DFT results

* (110) orthorhombic ordered Sn$_{0.5}$Si$_{0.5}$O$_2$ surface (space group C222$_1$), film thickness 15.8 Å: HSE06@PBE conduction band minimum below the vacuum level 5.39 eV